AgPdO<sub>2</sub> (R-3m, no. 166) by PBEsol -> computed band gap 0.00 eV
LuO (P6<sub>3</sub>/mmc, no. 194), constrained to the ScO lattice by PBEsol -> computed band gap 0.00 eV